According to DFT-PBEsol, a neutral tellurium vacancy in trigonal Te (27-atom cell, from the pure elements) (remark: doubtful) has a formation energy of 0.71 eV. In the lab, Te (P3121) shows a vacancy formation energy of 0.8 eV (single crystal, approximate, from quenched-in acceptor concentration attributed to vacancies, quenching).